Simulation summary

Compound & Case & Functional & Remark & Result \\
\hline
rs-AlN with 16.7 cation% Mg and 16.7 cation% Ti & zero external stress, random alloy modelled by one Al32Mg8Ti8N48 SQS & DFT (PBEsol) & not checked against measurements & lattice parameter a 4.122 Å \\
(Ca, F) co-doped anatase TiO2 (1 Ca_Ti + 2 F_O in 8 f.u.) & lowest-energy config. found, stress = 0, SG P-42m, ideal anatase axes, a ≤ b & DFT (PBEsol) & not checked against measurements & lattice parameter a 3.782 Å; lattice parameter b 3.782 Å; lattice parameter c 10.305 Å; V per formula unit 36.86 Å³ \\